Calculated properties

[PBEsol on rescaled r²SCAN geometries] ZrSi2 (space group Cmcm), He trapped at a vacancy of Zr, He next to 10 Si (remark: not checked against measurements): ZPE-uncorrected E_bind(He_i–vacancy) with attraction taken as positive = 2.22 eV, vacancy trap binding energy for the helium interstitial (attraction positive, r2SCAN ZPVE included) = 2.26 eV
[ωB97M-V/C-PCM//B3LYP-D4] hydrolysis of the Ge–O bond of Ge(OH)3-OH in aqueous solution, alternative associative route rather than the lowest found, in neat water with 3 additional explicit waters (remark: this method missed its lab check): Gibbs free energy barrier at 25 °C (largest rise from the reactants or any preceding minimum) = 63.5 kJ mol⁻¹
[transition-state theory on r²SCAN+rVV10] normal-density amorphous SiO2 generated by bond switching, one HF molecule, at one cell's bottleneck, in a ring of 8 Si and 8 O atoms, centred 1.98 Å from the nearest atom of the undisturbed glass, closest contact H to O 1.60 Å (remark: not checked against measurements; the glass is a bond-switching model; may hold only below about 10^3 Pa; uncertain by an order of magnitude or more; a real film may be far more permeable): log10 of that cell's dilute-gas permeability in mol/(m s Pa) at 25 °C = -17.2
[r2SCAN] Si2N2O (space group Cmc21), P migration by the interstitial mechanism, path: the lowest for long-range travel along one line, charge +1 (remark: not checked against measurements): migration barrier at a hydrostatic volumetric strain of -1.5% = 0.929 eV, migration barrier at a hydrostatic volumetric strain of +1.5% = 0.964 eV, E_m at -2% biaxial (001) in-plane strain = 0.900 eV, E_m at +2% biaxial (001) in-plane strain = 0.944 eV, migration energy at -1% strain under uniaxial stress along [100] = 0.929 eV, migration energy at +1% strain under uniaxial stress along [100] = 0.969 eV
[PBE0-D3(BJ) on r²SCAN+rVV10 geometries] hydrogenated amorphous carbon (a-C:H, 36 at.% H, C96H54 cell), reaction C-C + HBr → C-Br + H-C of one molecule with one C-C bond, minimum from a search over such bonds (remark: barely checked against measurements; the glass is a bond-switching model; probably about 0.2 eV too low, to judge by coupled cluster on molecules; the molecule may have easier ways to react): E_TS (vs. free gas + empty glass) = 0.35 eV
[r2SCAN] a-In-Ga-O (cation ratio In:Ga = 1:2), O atom (bonded to 1 In and 2 Ga; 2.93 Å from the defect) at an O vacancy with one H 3.4 Å away (charge +1; as H on metal; the missing O was bonded to 1 In and 3 Ga; the metals nearest to the vacant site are Ga at 1.8 Å, Ga at 2.0 Å, Ga at 2.2 Å, In at 2.7 Å and Ga at 3.3 Å) (remark: such values missed their lab check; a learned potential made the glass): ¹⁷O NMR quadrupolar coupling parameter C_Q = 4.44 MHz, quadrupolar asymmetry parameter η_Q = 0.29
[RPBE on r²SCAN geometries] initially clean Ru(0001) with 1.3 Cl atoms added per nm², recoil ejection of RuCl from the surface, kick along the outward normal to the group fragment of 1 Ru and 1 Cl as a whole with ligands that it shared with its neighbours, which has 9 Ru-Ru and 2 Cl-Ru bonds to the surface and whose Ru lies 1.95 Å below the highest atom, 0.76 nm² cell at 0 K (remark: the same calculation in r2SCAN missed its lab check on differences between elements' cohesive energies): frozen-atom removal energy (to take neutral fragment of 1 Ru and 1 Cl far away with every atom frozen) = 7.56 eV
[PBEsol ΔSCF on r²SCAN geometries] Ti3AlC–monoclinic HfO2–Ti3AlC junction with all three layers (001)-oriented, Al atom (bonded to 1 O at 1.86 Å and 6 Ti at 2.73 to 3.18 Å; 2.8 Å from the defect's centre; in the electrode's outer plane) at Si on Ti's site (in the electrode's outer plane) in a stack (remark: atoms' shifts narrowly missed their lab check; one small model of the interface; atoms move off their sites; the stack's own moments are left out; the frozen core made Al's shifts 12% off in test molecules): ΔBE (Al 2p, same atom, with defect minus without) = 0.71 eV, initial-state part of the defect-induced Al 2p BE shift (same atom, with vs. without the defect) = 0.50 eV, final-state contribution to the Al 2p core-level shift relative to the same atom without the defect = 0.21 eV
[optB88-vdW//rev-vdW-DF2] reaction WO2Cl2* + Si* → WO2Cl* + SiCl* on Si-terminated tetragonal WSi2(112) precovered with 12.9 O per nm², cell cross-section 1.24 nm^2 (remark: this method puts whole depositions too far uphill; the surface itself rearranges; an adsorbed state may be short-lived; it may split as it lands; the layer rearranges into a higher form than its reference, and a lower one may exist; may include a further rebuilding of the surface): Δ_rE for separately adsorbed species = -0.30 eV
[r²SCAN ΔSCF] amorphous In-Zn oxide (In:Zn = 2:1), O atom (neighbours In at 2.01 Å (which has 5 O), In at 2.08 Å (5 O), In at 2.13 Å (6 O); 3.47 Å from the defect) at an O vacancy holding one H (charge +1; as H on metal; the missing O was bonded to 2 In and 1 Zn; nearest metals Zn at 1.8 Å, In at 2.1 Å, In at 2.6 Å, In at 3.7 Å and Zn at 3.8 Å) (remark: not checked against measurements; a learned potential made the glass; includes a lasting rearrangement of the glass; without the cell's charged background, about 0.2 eV higher per unit of positive charge): O 1s binding energy relative to the average for oxygen in the defect-free film = 0.02 eV
[RPBE//r²SCAN+rVV10] six-coordinate site of α-AlF3(01-12), reaction Al(NMe3)2* + 3 F* → Al vacancy + AlF3(NMe3)2(g) at a top Al atom (originally bonded to 6 F), 1.92 nm^2 surface supercell (remark: not checked against measurements; a state may be metastable): desorption energy (E_des) of the etch product = 1.33 eV
[r2SCAN] 3C-SiC (space group No. 216), carbon antisite on the silicon site neighboring a carbon antisite on the silicon site (C_Si–C_Si), 3C polytype, charge +2, Cs symmetry, local vibrational mode: the 2nd highest of 6 (remark: the structure may be metastable in r2SCAN; may lie within the host's longitudinal optical band): fraction of the mode's kinetic energy on the defect C whose nearest-C distance is the longer = 0.54, maximum single-atom fractional contribution to the kinetic energy of the mode among the 3 carbon atoms 1.53 Å from the defect's carbon atom = 0.17, 2nd largest fractional contribution to the kinetic energy of the mode among the 3 carbon atoms 1.53 Å from the defect's carbon atom = 0.09, fraction of the mode's kinetic energy on one C atom 1.53 Å from the defect C (3rd largest among 3 such atoms) = 0.08, θ from a ⟨111⟩ direction, displacement of the defect's C with the longer separation from its nearest C = 20 deg